1. hexagonal La2O3 (space group P-3m1), Sr on La's site next to interstitial H, charge -1, spin 1/2, about Cs symmetry, nucleus: La with 7 O at 2.32 to 2.81 Å, 4.76 Å from the atom with the most spin: r2SCAN on HSE06 geometries (remark: this charge is never the stable one; the isotropic part lacks core polarization) ¹³⁹La isotropic hyperfine coupling constant 27.9 MHz, b(¹³⁹La) (A∥ = a_iso + 2b) 3.97 MHz